Calculated properties

Crystal	Symmetry	System	Functional	Remark	Result
Si2Cl6* → SiCl2SiCl3* + Cl* step on Co/Si-terminated CoSi(100) carrying 2.6 preadsorbed N,N'-dimethylacetamidinate (Me-amd) ligands per nm²	-	1.56 nm² cell, Me-amd: N,N'-dimethylacetamidinate	RPBE//rev-vdW-DF2	the saddle has no imaginary mode on a rigid slab; the clean surface's cell may differ in width	transition-state energy relative to that on the clean surface, both referenced to the gas phase 1.96 eV
Hf2Si2O5N2 with an amorphous structure	-	reaction Si-O + H2 → Si-H + H-O of one molecule with one Si-O bond, one low-TS site: 1.61 Å Si–O bond, target Si with 3 O and 1 N nearest neighbours, departing O with 1 Si and 1 Hf nearest neighbours at an angle of 97° to the bond	transition-state theory on r2SCAN+rVV10	not checked against measurements; a learned potential made the glass; other bonds change too; may be several orders of magnitude too high; the search is unsure in glasses with a metal; includes the molecule's move from another atom, where it may react more easily; the attacked bond doesn't fully break; a higher saddle may lie on the way; no tunnelling or back reaction	decadic logarithm of the rate coefficient in s⁻¹ for a molecule in the site neighbouring the bond at 25 °C 0.9
In-Ga-Zn oxide (amorphous, 3:2:1 metal atomic ratio)	-	O atom (bonded to 2 In and 2 Ga; 3.59 Å from the defect) at interstitial H (charge +1; as a hydroxyl; nearest metals Ga at 2.5 Å, In at 2.7 Å, Zn at 2.8 Å, Ga at 3.1 Å and In at 3.1 Å)	r²SCAN	not checked against measurements; a learned potential made the glass; includes a lasting rearrangement of the glass; without the cell's charged background, about 0.2 eV higher per unit of positive charge; with the core hole its sign may differ	initial-state O 1s core-level shift (CLS) from the mean O binding energy in the defect-free film 0.57 eV; defect-induced initial-state shift in the O 1s binding energy of the same atom 0.23 eV
diamond cubic Si	Fd-3m	C on Si's site next to S on Si's site, net spin 1 μB at charge +1 and 0 μB at charge 0	HSE06 + one-dimensional multiphonon theory	other routes probably dominate; such values missed their lab check badly, and real capture can be far faster	direct multiphonon electron capture cross-section at 300 K, charge state +1 4.1e-21 cm²; direct multiphonon electron capture cross-section at 150 K, charge state +1 4.3e-22 cm²; direct multiphonon electron capture cross-section at 450 K, charge state +1 3.9e-20 cm²; electron capture coefficient C_n at 300 K by direct multiphonon capture, initial charge state +1 8.5e-14 cm³/s; E_a of the electron capture cross section around 300 K, defect initially in charge state +1 0.13 eV
diamond-cubic Ge	Fd-3m	Al on Ge's site next to N on Ge's site, at the measured lattice, charge -1, spin 1/2, about Cs symmetry, nucleus: N with 1 Al at 1.90 Å and 2 Ge at 1.94 to 1.95 Å, part of the defect, 2.87 Å from the atom with the most spin	HSE06	this charge is never the stable one	isotropic hyperfine parameter A_iso of ¹⁴N 52.7 MHz; dipolar hyperfine coupling T of ¹⁴N (A∥ = A_iso + 2T) 5.72 MHz; ∫(ρ↑ − ρ↓) dV over the atom's Voronoi cell 0.137 electrons; spin-up minus spin-down s occupation in the atom's PAW sphere 0.018 electrons; p-orbital spin population in the atom's PAW sphere 0.081 electrons
monoclinic gallia	-	substitutional Bi impurity at the Ga site, octahedral Ga site, neutral charge state, defect concentration 1 × 10²⁰ cm⁻³, directionally averaged	HSE06 (partly with r2SCAN force constants) + T-matrix and Boltzmann transport	the same calculation in r2SCAN missed its lab check	κ_lat at 300 K with the defects modeled as pure mass disorder 13.3 W m-1 K-1; κ_lat at 300 K with the defect modeled as a pure force-constant perturbation 12.8 W m-1 K-1
In-Ga-Zn oxide (amorphous, 2:1:3 metal atomic ratio)	-	O atom (bonded to 3 In and 1 Zn; 3.41 Å from the defect) at interstitial H (charge -1; as a hydroxyl; nearest metals In at 2.3 Å, In at 2.5 Å, Zn at 2.5 Å, Zn at 2.6 Å and Zn at 2.7 Å)	HSE06 on r2SCAN geometries	such values missed their lab check; a learned potential made the glass; metals trap two of the electrons, and in HSE06 such forms are almost never as stable as charge +1	¹⁷O quadrupolar coupling constant C_Q -1.95 MHz
α-Al2O3	R-3c	Ge on Al's site next to La on Al's site, charge +1	r²SCAN	-	3-atom average of the O net atomic charge (Bader) at 1.6 Å from the defect center -1.52 e; 3-atom average of the O net atomic charge (Bader) at 2.8 Å from the defect center -1.58 e; 3-atom average of the O net atomic charge (Bader) at 3.0 Å from the defect center -1.55 e; 2-atom average of the Al net atomic charge (Bader) at 3.0 Å from the defect center 2.52 e; 3-atom average of the O net atomic charge (Bader) at 4.2 Å from the defect center -1.67 e
wurtzite GaN with Be on 4.17% of the cation sites and Si on 4.17% of the cation sites	-	stress-free, one quasi-random Ga44Be2Si2N48 cell, single domain	PBEsol	not checked against measurements	e33 piezoelectric coefficient 0.72 C/m²; e31 piezoelectric coefficient -0.41 C/m²; e15 piezoelectric coefficient -0.27 C/m²; thin-film piezoelectric stress constant e31,f (clamped) -0.58 C/m²
the gas-phase protolysis Ti(CH3CH(CH3)O)4 + HI → Ti(CH3CH(CH3)O)3I + CH3CH(CH3)OH	-	-	ωB97M-V//ωB97X-D3(BJ)	-	Eckart tunnelling factor κ at 100 °C for the highest TS 1; Eckart tunnelling factor κ at 200 °C for the highest TS 1; Eckart tunnelling factor κ at 300 °C for the highest TS 1; Eckart tunnelling factor κ at 400 °C for the highest TS 1
monoclinic hafnium dioxide	-	substitutional F impurity at the O site next to a substitutional In impurity at the Hf site, charge -2, on the O site with 3 Hf at 2.04 to 2.14 Å, atom: F with 3 Hf at 2.09 to 2.51 Å and 5 O at 2.25 to 2.54 Å, part of the defect	r²SCAN	-	net Bader charge on F in the ground state -0.82 e
H-decorated N dangling bond with two Si neighbours near the interface of Si3N4 on the polar surfaces of Al0.25Ga0.75N	-	2.8 Å into amorphous Si3N4 from interface 1 (metal-polar Al0.25Ga0.75N(0001)/Si3N4)	HSE06	one site in one model; shallow levels aren't counted; a lower structure may be missing; the carrier is trapped on other atoms nearby	stable charge state at the VBM of Al0.25Ga0.75N 1 e; charge state with the lowest formation energy for E_F at the CBM of Al0.25Ga0.75N 0.00 e
gas-phase proton-transfer reaction Mo(CH3O)2Cl2 + CH3OH → Mo(CH3O)3Cl + HCl	-	-	collision-limit rate theory on PBE0-D3(BJ)//ωB97X-D3(BJ)	the same calculation in ωB97M-V missed its lab check on rates; no saddle was found, and the real rate may be far lower	upper bound on log10(k_∞/cm³ molecule⁻¹ s⁻¹) at 100 °C -14.5; upper bound on log10(k_∞/cm³ molecule⁻¹ s⁻¹) at 200 °C -13.7; upper bound on log10(k_∞/cm³ molecule⁻¹ s⁻¹) at 300 °C -13.2; upper bound on log10(k_∞/cm³ molecule⁻¹ s⁻¹) at 400 °C -12.8
SrF2(111)	-	reaction Sr* + PEt3(g) → Sr(PEt3)* at a top Sr atom (originally bonded to 7 F), 1.29 nm² cell	r2SCAN+rVV10	not checked against measurements	reaction energy ΔE for taking up the ligand -0.76 eV
4H-SiC	P63mc	C on Si's site next to interstitial C, 4H polytype, charge -1, spin 1/2, on the quasi-cubic site of Si, about Cs symmetry, nucleus: C with 3 C at 1.43 to 1.54 Å, part of the defect and with the most spin	r2SCAN on HSE06 geometries	in a test radical the isotropic part was over 25% off the all-electron value	carbon-13 contact hyperfine coupling 141 MHz; ¹³C anisotropic hyperfine parameter b (A∥ = a + 2b) 63.8 MHz
dipalladium silicide	P-62m	substitutional Sc impurity at the Pd site, most stable of the symmetry-inequivalent sites	r²SCAN	-	QTAIM atomic charge q(Sc) 1.66 e; Sc magnetic moment 0 μ_B; relaxation volume ΔV_rel 6.1 Å^3; minimum Sc-Pd distance 2.77 angstrom; minimum Sc-Si distance 2.84 angstrom
clean (110) surface of molybdenum	-	surface Mo atom (bonded to 10 Mo, and to N of the adsorbate; 0.1 Å above the adsorbate-free surface's top heavy atom) beside intact adsorbed HNEt2, coverage = 0.89/nm2	PBEsol ΔSCF on r2SCAN+rVV10 geometries	its lab check passed, but had no case like this	Mo 3d5/2 core-level binding energy relative to E_F (calibrated against one experimental peak) 227.81 eV; Mo 3d5/2 BE shift from the substrate signal -0.09 eV
hydroxylated α-cristobalite SiO2(101) (single silanols, 4.9 OH/nm²)	-	C atom (in C10H26MoN3O; bonded to 3 H and N; one of 2 alike) of the adsorbed product of the step O-Mo(NtBu)2(NMe2)* + H2O → O-Mo(NtBu)(NHtBu)(NMe2)(OH)* (earlier: Mo(NtBu)2(NMe2)2 binds at O-H and loses NMe2 as HNMe2), coverage = 0.61/nm2	HSE06 ΔSCF on r2SCAN+rVV10 geometries	its lab check passed, but had no case like this; the product may have lower forms	binding energy E_b of the carbon 1s level with respect to the vacuum level of the surface without adsorbates (calibrated to one measured line) 291.19 eV
La substituting for Ti in amorphous Ru50Ti50	-	averaged over sites	r²SCAN	not checked against measurements; a learned potential made the glass; only 1 site gave a value	substitutional formation energy referenced to bulk La and bulk Ti 2.29 eV
In-Ga-Zn oxide (amorphous, 3:1:1 metal atomic ratio)	-	O atom (bonded to 2 In, 1 Ga and 1 Zn at 1.88 to 2.53 Å), defect-free quenched configuration #6	r2SCAN with semicore states	such values missed their lab check; a learned potential made the glass; the sign means little, as η is near 1	¹⁷O quadrupolar coupling constant C_Q 2.82 MHz
aqueous-phase [Ir(C2H4NO2)(H2O)4]2+	-	octahedral, singlet, ligand bound by 1 amine N and 1 carboxyl O; ligand, in any protonation state: glycinate	B3LYP-D4/C-PCM with no outer waters	-	r(O–H) for the most positive H 0.975 angstrom; zero-point energy 462.3 kJ mol⁻¹; coordination number of Ir 6
amorphous InGaZnO4 with 6.9 OH per nm²	-	band of the torsion of OH bonded to Ga (one mode per cell) at the reacting site before the step O-ZrCl3* + H2O → O-ZrCl2(OH)* + HCl (earlier: ZrCl4 binds at O-H and loses Cl as HCl), 1.2 nm² cell	rev-vdW-DF2	such values missed their lab check in r2SCAN+rVV10; one small patch, and a learned potential made the glass; other bonds also changed, which the equation doesn't show	harmonic wavenumber 558 cm⁻¹
In-Ga-Zn oxide (amorphous, 10:1:1 metal atomic ratio)	-	O atom (bonded to 4 In; 3.42 Å from the defect) at an O vacancy with one H 2.6 Å away (charge -1; as H on metal; the missing O was bonded to 3 In; the metals nearest to the vacant site are In at 1.9 Å, In at 2.2 Å, In at 2.3 Å, In at 2.9 Å and Zn at 3.2 Å)	LAK on r2SCAN geometries	such values missed their lab check; a learned potential made the glass; it may ionize in a larger cell; metals trap two of the electrons, and in HSE06 such forms are almost never as stable as charge +1	¹⁷O quadrupolar coupling constant C_Q 2.51 MHz
titanium mononitride	Fm-3m	solute Ga atoms, chemical potentials bounded by the elemental phases or spontaneous vacancy formation, competing compounds not considered	optB86b-vdW on r2SCAN geometries	the same calculation in r2SCAN missed its lab check	equilibrium activation energy Q for diffusion via N vacancies in the Ti-rich limit, measured from its lowest-energy site 3.74 eV; N-rich equilibrium activation enthalpy of diffusion via V_N, with its most stable site as the zero of energy 11.28 eV
rock-salt lead sulphide	-	substitutional Ag impurity at the Pb site	HSE06	-	nearest-neighbour Ag–S distance, charge state -1 2.60 angstrom; off-centre displacement of the Ag atom at charge -1 0.72 angstrom
the reaction 5 Ti(C6H6)2(g) + 9 SiH2I2(g) → Ti5Si3(s) + 10 C6H6(g) + 6 SiHI3(g) + 6 H2(g)	-	-	rev-vdW-DF2	this method missed its lab check, putting depositions too far uphill	reaction energy without zero-point or thermal corrections -6.31 eV; reaction free energy ΔG(T = 200 °C, p_i = 1 bar for each gas) -10.73 eV; reaction free energy ΔG(T = 300 °C, p_i = 1 bar for each gas) -11.62 eV; reaction free energy ΔG(T = 400 °C, p_i = 1 bar for each gas) -12.53 eV
gallium(III) phosphide	-	antisite Ga on the P sublattice, charge +1, spin 3/2, about Td symmetry, nucleus: P with 4 Ga at 2.34 to 2.37 Å, 3.88 Å from the atom with the most spin, mean of 12 alike	DD-PBE0 on HSE06 geometries	the ground state is unsure; the isotropic part lacks core polarization	³¹P Fermi contact hyperfine constant 15.6 MHz; b(³¹P) (A∥ = a + 2b) 7.14 MHz
Fe-substituted AlN in the layered hexagonal phase, kept flat, with Fe at 16.7% cation-site occupancy	-	unstressed, disorder represented by a single Al40Fe8N48 quasirandom cell	r²SCAN	not checked against measurements; an electronic state is unsure	ΔE relative to wurtzite 203.1 meV per formula unit
vanadium aluminium carbide	P6_3/mmc	substitutional Ga impurity at the Al site	r²SCAN	-	Ga magnetic moment 0 μ_B; relaxation volume ΔV_rel -0.4 Å^3; minimum Ga-V distance 2.72 angstrom; minimum Ga-Al distance 2.89 angstrom
Si0.5Ge0.5(100)-(2×1), with one H on each dimer atom, then modified (added O: 0.8 per nm²)	-	recoil ejection of SiH from the surface, kick along the outward normal to the group SiH as a whole, which has 1 Si-Si, 1 Si-Ge and 1 Si-O bonds to the surface and whose Si lies 1.38 Å below the highest atom, 1.22 nm² cell at 0 K	r2SCAN+rVV10 on r2SCAN geometries	not checked against measurements	single-point removal energy of neutral SiH with no geometry optimization 8.40 eV
In-Ga-Zn oxide (amorphous, 2:3:1 metal atomic ratio)	-	O atom (neighbours Ga at 1.91 Å (which has 4 O), Zn at 2.08 Å (4 O), In at 2.25 Å (5 O), In at 2.31 Å (5 O); 2.26 Å from the defect) at an O vacancy (charge +2; the missing O was bonded to 1 In and 2 Ga; nearest metals In at 2.2 Å, Ga at 2.2 Å, Ga at 2.3 Å, In at 3.4 Å and Zn at 3.4 Å)	LAK with a full core hole on r2SCAN geometries	such values missed their lab check; a learned potential made the glass	change in oxygen K-edge X-ray absorption onset energy from that of the same atom without the defect 0.20 eV; O K-edge NEXAFS centroid shift referenced to the same atom without the defect -0.57 eV
the reaction cyclo[C(CH3)(O)CHCCHCH]* + O* → cyclo[C(CH3)(O)CHCCCH]* + OH* on Rh(100)	-	-	rev-vdW-DF2	this method missed its lab check	activation barrier with respect to the separately adsorbed reactants 1.16 eV